{"formula": "(10-11)-oriented rhombohedral YAgSSe surface", "sg": "R-3m", "case": "11.2-Å-thick slab", "xc": "MS1", "electron affinity [eV]": 3.61}
{"formula": "K2BC3N3", "sg": "Fdd2", "case": "As substituting for N (4-fold site), 1 in 12", "xc": "r2SCAN", "remark": "doubtful", "calculated widest gap near the Fermi level [eV]": 1.836}
{"formula": "orthorhombic PdAg3", "sg": "Pmmn", "xc": "r2SCAN", "volume [Å³/atom]": 16.6}
{"formula": "tetragonal Ti2C", "sg": "I41/amd", "xc": "MGGAC", "density of states within about 0.4 eV of the Fermi level [states/eV per atom]": 0.498}
{"formula": "Au5Cu", "sg": "Amm2", "case": "(010) surface, 4.3 Å film", "xc": "PBEsol", "surface energy [J/m2]": 1.28}
{"formula": "YbSn3", "case": "slab cut parallel to the (111) plane, ~11 Å thick, outermost Sn replaced by Ge", "xc": "MVS", "density of states within about 0.2 eV of the Fermi level [states/eV per atom]": 0.424}
{"formula": "(11-20)-oriented rhombohedral Ga4N3P surface", "sg": "R3m", "case": "6.7-Å-thick slab", "xc": "HSE06", "remark": "doubtful: it includes the strain energy of another functional's geometry", "surface energy [J/m2]": 0.86}
{"formula": "LiH2N", "case": "substitutional Ni on the Li site in a sheet, Ni doping level: 8.33%", "xc": "HSE12s", "remark": "doubtful", "electron affinity [eV]": 1.34}
{"formula": "MnSn2O2Cl2", "case": "S substituting for Cl in a sheet, 1 in 10", "xc": "r2SCAN", "remark": "not the ground state", "net spin moment of the cell [μB]": 24, "largest spin moment on one atom [μB]": 4.315}
{"formula": "monoclinic La2PSe", "sg": "C2/c", "xc": "PET-OMAD-S (machine-learned potential)", "elastic Debye temperature [K]": 223.2}
{"formula": "tetragonal Sn2SiGe3", "sg": "I-4m2", "xc": "r2SCAN", "density of states within about 0.4 eV of the Fermi level [states/eV per atom]": 0.035}
{"formula": "(001)-oriented monoclinic PtCuZn3 surface", "sg": "C2/c", "case": "4.3-Å-thick slab", "xc": "r2SCAN+SOC", "work function [eV]": 4.60}
{"formula": "HgGa4As4S", "sg": "R3m", "case": "(11-20) surface, 8.0 Å film", "xc": "HLE17", "ionization energy [eV]": 6.49}
{"formula": "tetragonal HgZnSe2", "sg": "P-4m2", "case": "substitutional Ag on the Zn site, 1 of 8 replaced", "xc": "LDA", "remark": "doubtful: it includes the strain energy of another functional's geometry", "substitution energy [eV]": 1.65}
{"formula": "(001)-oriented orthorhombic Sb2O3 surface", "sg": "Pccn", "case": "10.8-Å-thick slab", "xc": "PBEsol", "surface energy [J/m2]": 0.80}
{"formula": "1T-CrTe2", "case": "neutral interstitial H, 27-site supercell", "xc": "r2SCAN", "density of states within about 0.4 eV of the Fermi level [states/eV per atom]": 0.394, "spin polarisation near the Fermi level [%]": 31.75, "largest spin moment on one atom [μB]": 3.082}